Simulation summary

crystal & space group & method & theoretical band gap [eV] \\
\hline
As$_2$F$_2$HfO$_6$ & P$\bar{3}$m1, No. 164 & DD-RSH-CAM & 8.77 \\
GaB2NAs2 & P3m1 & HSEsol & 0.77 \\